crystal, space group, functional, volume [Å³/atom]
Ru2Ir2CuAl3, R-3m, DFT (PBEsol), 13.1
tetragonal NaAuC2, P4/mmm, HSEsol, 18.0